Computed values

When Ca4ZnHg3As4 (space group P1) is calculated with r2SCAN, the formation enthalpy is -0.83 eV atom⁻¹.
We ran PBEsol+SOC on HfNb2Ti3N6 (space group #149) and found that its electronic density of states near the Fermi level (within about 0.4 eV) is 0.530 states/eV per atom.
We ran LDA on Sr3Bi2 (space group #148) (remark: doubtful: it includes the strain energy of another functional's geometry) and found that its formation enthalpy is -0.97 eV atom⁻¹.
When Mo3Ni (space group #223) is calculated with HSE06, the B_0 is 276 GPa.
We ran PBEsol on ordered CdS0.2Te0.8 (space group #160) (under uniaxial strain of -0.8% in the [1-100] direction) (remark: without LO-TO splitting) and found that its top zone-centre optical mode is 266 cm⁻¹.
When ordered Zr0.5Ti0.5Se3 (space group #6) is calculated with optB88-vdW, the mean atomic volume is 24.0 Å^3/atom.
When Pb4ZnS3Se2 (space group #107) is calculated with PET-MAD-S 1.6 (machine-learned potential), the wavenumber of the lowest-lying optical phonon at the Brillouin zone centre (negative if imaginary) is -119.6 cm⁻¹.
We ran GAM on SiSO (space group I212121) and found that its mean atomic volume is 18.8 Å^3/atom.